Computed values

Crystal & System & Functional & Remark & Result \\
\hline
interstitial O in loosely packed, low-density amorphous InGaZnO$_4$ (4.75 g/cm³) & peroxide site, bond lengths at q = 0: O(1)–Zn 2.01 Å, O(1)–In 2.25 Å, O(2)–Ga 1.90 Å, O(2)–In 2.27 Å & HSE06 (relaxed in HSE06) & a learned potential made the glass; not checked against measurements, and a related check on crystals missed; one site in one model & transition level above valence band (0/-2) 1.61 eV \\
α-cristobalite SiO$_2$(101) slab with single (Q3) silanols at a coverage of 4.9 nm⁻² & O atom (in C2H8HfInO3; bonded to Hf and In; accepting an H bond from O) of the adsorbed product of the step Hf-O-H* + InMe3 → Hf-O-InMe2* + CH4 (earlier: HfCl4 binds at O-H and loses Cl as HCl, then H2O replaces the grafted group's Cl with OH, releasing HCl (three times)), θ = 0.61 nm⁻² & r2SCAN ΔSCF on r2SCAN+rVV10 geometries & not checked against measurements; the product may have lower forms & core-level O 1s binding-energy shift (relative to O bonded to 2 H in gaseous H2O) -4.39 eV; initial-state part of the O 1s shift (relative to O bonded to 2 H in gaseous H2O) -0.70 eV; final-state (screening) part of the O 1s shift (relative to O bonded to 2 H in gaseous H2O) -3.69 eV \\